Calculated properties

With r2SCAN+DMFT at 600 K with no U on the anions, paramagnetic, we obtain for InWO4 (space group P2/c) (double counting: following, bands: r2scan, kelvin: 600, wavelength: 633) a DMFT energy of the lowest plasmon for the most conductive or the average polarisation of 1.81 eV.